First-principles data

A 2D sheet of InSbSe₃ was studied in GGA-PBEsol, where its lattice parameter along the a axis equals 3.946 angstrom, its b equals 6.870 angstrom, its nearest-neighbor distance averaged over all atoms equals 2.747 angstrom and its thickness between the outermost atoms equals 6.702 angstrom. Within PBE+U, InMnRbF₆ (Imma) is found to have a lattice parameter along the a axis of 7.663 angstrom, a b of 7.975 angstrom and a lattice parameter c of 11.20 angstrom.